DFT results

Calculations on the etch step *Al + *OH + HF(g) + NH3(g) → *Al-F + H2O(g) + NH3(g) (HF turning OH into H2O, with NH3 as the proton's relay) on OH- and H-covered (10$\bar{1}$0) face of AlN (one OH on each topmost aluminum, one H on each topmost nitrogen) (cell area 0.93 nm²) with r2SCAN+rVV10 (remark: the saddle covers only a later part of the step; the surface is metastable, as it has a lower form) yield a Al-F distance at the transition state (a bond that the reaction forms) of 2.72 Å, a N-H distance at the transition state (a bond that the reaction forms) of 1.17 Å, a O-H distance at the transition state (a bond that the reaction forms) of 2.35 Å, a F-H distance at the transition state (a bond that the reaction breaks) of 1.25 Å, a N-H distance at the transition state (a bond that the reaction breaks) of 1.02 Å and a O-Al distance at the transition state (a bond that the reaction breaks) of 1.75 Å.